{"compound": "VSnPt2Se8", "space_group": "P2/m", "method": "PBEsol+DMFT", "max. long-lived d moment (PM state) [Bohr magnetons]": 1.561, "largest instantaneous d-shell moment m_inst [Bohr magnetons]": 2.240}
{"compound": "ReFeP (rhenium iron phosphide)", "system": "(010)-oriented film, about 8 Å thick, with Cr for the outermost Fe", "method": "PBEsol+DMFT", "max. long-lived d moment (PM state) [Bohr magnetons]": 3.192, "largest instantaneous d-shell moment m_inst [Bohr magnetons]": 3.497}